Compound	Case	Functional	Remark	Activation barrier from the adsorbed reactant [eV]	Reverse activation barrier from the separately adsorbed products [eV]
reaction HCOOH* → HCO* + OH* on Ir(211) precovered with 1.6 (MeCp) per nm²	1.82 nm² cell	optB88-vdW//rev-vdW-DF2	the same calculation in rev-vdW-DF2 missed its lab check on clean surfaces' barriers	0.45	1.30